[r2SCAN+rVV10] Na-Ag-Bi compound NaAgBi (P-6m2): calculated density = 7.66 g/cm^3, ΔE vs. competing phases = 57 meV per atom, cohesive energy = 2.48 eV/atom, density of states at the Fermi energy = 0.19 per eV per atom
[r2SCAN meta-GGA] Gd-Mg-Pt compound GdMg4Pt (P-62m): formation energy per atom = -0.33 eV/atom